{"compound": "amorphous Al2O3 with 7.2 OH per nm²", "system": "reaction C5H7O2* + H2 → Hacac + H* at a full inhibitor layer of acetylacetone (enol) (bound by Hacac + OH* → C5H7O2* + H2O; 3.6 per nm²), 1.11 nm² cell", "method": "r²SCAN+rVV10", "remark": "one patch of a glass that a learned potential made; the slab has a lower form", "final-state (FS) bond length of the new H–Al bond [angstrom]": 1.76}
{"compound": "amorphous InGaZnO4 with 6.9 OH per nm²", "system": "O atom (in HMoO3; bonded to H and Mo; accepting an H bond from O, donating an H bond to O) of the adsorbed product of the step O-MoO2Cl* + H2O → O-MoO2(OH)* + HCl (earlier: MoO2Cl2 binds at O-H and loses Cl as HCl), coverage 0.86 per nm²", "method": "HSE06 ΔSCF on r²SCAN+rVV10 geometries", "remark": "not checked against measurements; one small patch, and a learned potential made the glass; the surface is metastable, as it has a lower form; the product may have lower forms", "O 1s binding energy shift relative to O bonded to Mo in gas-phase MoO₂Cl₂ [eV]": -1.90}
{"compound": "pair of neutral Ru and Pd atoms in vacuum", "system": "lowest-energy electronic solution found, vs. two non-interacting atoms", "method": "scalar-relativistic PBE0", "remark": "not checked against measurements", "potential energy of interaction with the atoms 1.4 Å apart [eV]": 28.75, "potential energy of interaction with the atoms 1.5 Å apart [eV]": 17.30, "potential energy of interaction with the atoms 1.6 Å apart [eV]": 10.06, "potential energy of interaction with the atoms 1.8 Å apart [eV]": 2.678, "potential energy of interaction with the atoms 2 Å apart [eV]": -0.555, "potential energy of interaction with the atoms 2.2 Å apart [eV]": -1.528}
{"compound": "single K atom on suspended graphene with a one-ring pore (six C atoms removed) and O substituted at its 6 rim sites", "method": "r²SCAN+rVV10", "remark": "this method missed its lab check", "E_ads at the most favorable site, referenced to the isolated atom, positive for binding [eV]": 2.48, "relative energy of the deepest site (zero: K atom in its bulk) [eV]": -1.56, "energy of the most strongly bound site measured from the adatom state on the pristine sheet [eV]": -1.03}
{"compound": "gas-phase dissociation Al(iPr)Cl → AlCl + iPr", "method": "B2GP-PLYP-D3(BJ)//ωB97X-D3(BJ)", "remark": "not checked against measurements", "0 K bond dissociation energy [eV]": 1.06}
{"compound": "surface decomposition of Al(C₂H₅)Cl* to Al(C₂H₅)* + Cl* on the Al termination of RuAl(100)", "method": "harmonic transition-state theory on optB88-vdW//rev-vdW-DF2", "remark": "the same calculation in rev-vdW-DF2 missed its lab check on barriers", "log10(kf/s⁻¹) at 200 °C": 7.1, "log10(kf/s⁻¹) at 300 °C": 8.1, "log10(kf/s⁻¹) at 400 °C": 8.8, "log10 of the reverse rate constant in s⁻¹ at 300 °C, per site at unit coverages": 11.3}
{"compound": "a-InGaO (In:Ga = 1:1)", "system": "O atom (bonded to 2 In and 2 Ga at 1.94 to 2.28 Å), quenched structure 3, no defects", "method": "r2SCAN meta-GGA", "remark": "such values missed their lab check; a learned potential made the glass; the sign means little, as η is near 1", "¹⁷O NMR quadrupolar coupling parameter C_Q [MHz]": -1.06, "electric field gradient asymmetry parameter": 0.93}
{"compound": "Cu₂O(100) slab with 5.6 bridge-bonded OH per nm² (native Cu oxide model)", "system": "reaction O-H* + Ru(cymene)(chd) → O-Ru(cymene)(chd·H)* (Ru(cymene)(chd) = (1,3-cyclohexadiene)(p-cymene)ruthenium), simulation cell cross-section 1.43 nm²", "method": "optB88-vdW//r²SCAN+rVV10", "remark": "r2SCAN+rVV10 missed its lab check on barriers; a lower path may exist", "ETS − E(separated reactants) [eV]": -0.05}
{"compound": "thermal ALD of Ru on Ru(0001) from Ru(cod)(CO)3, then HCOOH", "system": "doses: 10 Pa for 2 s then 100 Pa for 10 s, with 5 s purges, cod: 1,5-cyclooctadiene", "method": "a mean-field microkinetic model on optB88-vdW//rev-vdW-DF2 (worse than guessing on published processes)", "remark": "this model missed its lab check; the model has no sink for the precursor's carbon, so any that stays limits growth; no growth of Ru, with solid C favoured; that may be false, as this functional puts deposition too far uphill; not yet steady", "net per-cycle Ru growth at 300 °C [atoms/nm²]": 0.00}
{"compound": "N on O's site in amorphous In-Ga-Zn oxide (In:Ga:Zn = 10:1:1)", "system": "charge -1, as a nitride ion, with N bonded to In at 2.11 Å, In at 2.13 Å, In at 2.16 Å, In at 2.38 Å", "method": "r2SCAN meta-GGA", "remark": "a learned potential made the glass", "harmonic frequency of the defect's highest localized mode with the host clamped [1/cm]": 631, "AIM charge q(N) of that atom [e]": -1.50}
{"compound": "the gas-phase dissociation TiCl2(NEtMe) → TiCl(NEtMe) + Cl", "method": "PBE0-D3(BJ)//ωB97X-D3(BJ)", "remark": "not checked against measurements", "0 K bond dissociation energy [eV]": 4.81}
{"compound": "InP", "space_group": "P6₃mc", "system": "(11-20) inversion domain boundary with the IDB* structure", "method": "r2SCAN meta-GGA", "remark": "not checked against measurements", "planar fault energy [mJ/m²]": 207}